DFT results

## SiC adsorbed on Al-terminated RuAl(100)
rev-vdW-DF2 results
adsorbate net charge from Bader charge analysis: -2.34 e
ΔWF on adsorption, 1.07 nm² per adsorbate: 0.46 eV
highest unscaled harmonic adsorbate frequency ω_max: 793 1/cm

## interstitial hydrogen in amorphous gallium zinc oxide (Ga:Zn = 1:2), 156-atom supercell, sample 6, EF at the CBM, referenced to ½H₂
DFT-HSE06 results
remark: a learned potential made the glass; the activation energy is too high, to judge by measurements; a lower path may be missing
sum of the lowest formation energy and the long-range migration barrier, charge +1: 0.81 eV

## Cl adsorbed on free-standing single-layer 2H-MoSe₂
rev-vdW-DF2 results
remark: not checked against measurements
binding energy of the free neutral atom to the sheet (positive if bound): 1.16 eV

## monoclinic HfO2 (space group P21/c), interstitial W, charge +1, spin 1/2, about C1 symmetry, nucleus: Hf with 7 O at 2.07 to 2.31 Å and 1 W at 2.59 Å, 2.59 Å from the atom with the most spin
PBEsol on HSE06 geometries results
net spin within the atom's Voronoi cell: 0.013 electrons

## gaseous VH4⁻, triplet, anion of: vanadium tetrahydride
ωB97X-D3(BJ) results
zero-point energy correction: 0.554 eV
lowest harmonic vibrational frequency: 559 1/cm
harmonic wavenumber of the highest-frequency mode: 1626 1/cm

## transition state of the gas-phase reaction Hf(CH3O)(MeCp)2(CH3) + Si(NH2)4 → Hf(MeCp)2(CH3)(NH2) + Si(NH2)3(OCH3), singlet path, step 1 of 2; second reactant: a molecular model of an amino group; surface modeled: silicon nitride
ωB97X-D3(BJ) results
hafnium–oxygen distance for the bond that the reaction cleaves: 2.06 Å
Mayer bond order of the Hf–O bond broken in the reaction: 0.69
silicon–nitrogen distance for the bond that the reaction cleaves: 1.78 Å
Mayer bond order of the Si–N bond broken in the reaction: 0.94
Hf–N distance (bond formed in the reaction): 2.56 Å
MBO of the Hf–N bond that forms in the reaction: 0.36

## Mo (space group Im-3m), kink in the step along [001] on the (110) surface, unreconstructed, from the vicinal (10 5 -1) surface with kinks 7.8 Å apart and terraces 6.6 Å wide
LDA on rescaled PBEsol geometries results
remark: the same calculation in r2SCAN+rVV10 missed its lab check; not converged with the slab's thickness or the k-mesh; negative in at least one functional, perhaps from numerical error or the kinks' interaction
kink energy: 0 meV

## gas-phase reaction GaMe2(OPh) → GaMe2 + OPh
r2SCAN-D4//PBE0-D3(BJ) results
remark: not checked against measurements
bond strength as the dissociation enthalpy at T = 298 K: 322.6 kJ mol⁻¹

## B-doped wurtzite GaN with B on 16.7% of cation sites, (0001) film, in-plane biaxial strain +2%, a single quasi-random Ga₄₀B₈N₄₈ configuration
DFT-r2SCAN results
remark: not checked against measurements
piezoelectrically stiffened longitudinal sound velocity along the c axis: 8.44 km/s

## an isolated pair of neutral Fe and Sr atoms, lowest electronic state found, classical scattering by the repulsive part of the potential, by centre-of-mass energy
scalar-relativistic PBE0 results
remark: not checked against measurements
cross section for momentum transfer at an energy of 100 eV: 3.66 Å²
cross section for momentum transfer at an energy of 300 eV: 2.35 Å²
cross section for momentum transfer at an energy of 1000 eV: 1.33 Å²
cross section for momentum transfer at an energy of 3000 eV: 0.676 Å²

## SiClN(CH₃)₂_ads → SiN(CH₃)₂_ads + Cl_ads on silicon-terminated tetragonal MoSi₂(112)
harmonic transition-state theory on optB88-vdW//rev-vdW-DF2 results
remark: the same calculation in rev-vdW-DF2 missed its lab check on barriers
log10 of the rate constant of the forward reaction in s⁻¹ at 200 °C: 8.0
log10 of the rate constant of the forward reaction in s⁻¹ at 300 °C: 8.8
log10 of the rate constant of the forward reaction in s⁻¹ at 400 °C: 9.4
log10 kb (s⁻¹ per site, unit coverages) at 300 °C: 7.3

## amorphous In-Zn oxide (In:Zn = 1:2), Zn atom (bonded to 4 O at 1.89 to 2.04 Å), defect-free, quenched sample 2
DFT-r2SCAN results
remark: such values missed their lab check; a learned potential made the glass
⁶⁷Zn quadrupolar coupling constant C_Q: -17.4 MHz
quadrupole asymmetry parameter η: 0.81

## InGaZnO₄ in a low-density amorphous state at 5.53 g/cm³, Zn atom (neighbours O at 1.88, 2.01, 2.02 and 2.06 Å; nearest metal Ga at 2.81 Å), defect-free, melt-quenched sample 4
DFT-r2SCAN results
remark: not checked against measurements; a learned potential made the glass
Zn 1s BE shift (initial state only) vs. mean Zn BE of the defect-free film: 0.01 eV

## bare Ru(0001), C atom (bonded to 3 H and Al, and to Ru of the surface; C-Al 2.01 Å, C-surface Ru 2.54 Å; one of 2 alike) of intact adsorbed AlMe3, coverage 0.99 per nm²
r2SCAN ΔSCF on r2SCAN+rVV10 geometries results
remark: its lab check passed, but had no case like this; at best metastable, as a reacted form is lower
binding energy of the C 1s photoemission line (zero at the Fermi level, calibrated using one measured line): 283.45 eV

## pyrrole adsorbed on Co(0001), with a full layer of H in fcc hollows, adsorbed as the whole molecule, 1.19 per square nanometre
r2SCAN+rVV10 results
Q_Bader(adsorbate), net: 0.06 e
adsorbate-induced work-function shift, Δφ: -0.26 eV
magnitude of the net Hirshfeld spin moment on the adsorbate: 0.02 Bohr magnetons

## gaseous dimethylzinc (ZnMe2), Zn atom (bonded to 2 C), single molecule in vacuum
r2SCAN on r2SCAN+rVV10 geometries results
atoms-in-molecules (AIM) charge on Zn in the ground state: 0.77 e
atoms-in-molecules (AIM) charge on Zn with the core vacancy present and its charge counted: 1.36 e